Simulation summary

With harmonic transition-state theory on RPBE//rev-vdW-DF2, we obtain for the reaction Rh(hfac)(CO)2* + H* → Rh(CO)2* + Hhfac* on Rh(100) (Hhfac: hexafluoroacetylacetone (enol), hfac: hexafluoroacetylacetonate) a log10 of the forward rate constant in s⁻¹ (200 °C, per site at unit coverages) of -1.2, a log10 of the forward rate constant in s⁻¹ (300 °C, per site at unit coverages) of 1.5, a log10 of the forward rate constant in s⁻¹ (400 °C, per site at unit coverages) of 3.3 and a log10 of the backward rate constant in s⁻¹ (300 °C, per site at unit coverages) of 1.0.
With TASK on r²SCAN geometries, we obtain for CdTe (F-43m) at a substitutional P doping level of 4.5×10²⁰ cm⁻³ (Te-site dopant fraction x = 3.12%) (non-SOC calculation, ordered array of charge-neutral dopants, undoped r2SCAN+rVV10 cell parameters) (remark: not checked against measurements) a Fermi level below the valence band edge (undoped host with as many holes in rigid bands) of 0.127 eV and a density of states at the Fermi level (undoped host with as many holes in rigid bands) of 5.4e+21 per eV per cm³.